First-principles data

A neutral Ta vacancy (14-fold site) in Ta3Nb4Fe (P4/mmm) (32-atom cell) was studied in r²SCAN (remark: doubtful), where its net spin magnetic moment per cell equals 3.524 Bohr magnetons.
In substituting for Si in Cs2SiF6 (Fm-3m) (1 in 4) was studied in r2SCAN+D3(BJ)-ATM, where its net spin magnetic moment per cell equals 0.985 Bohr magnetons and its largest atomic spin magnetic moment equals 0.127 Bohr magnetons.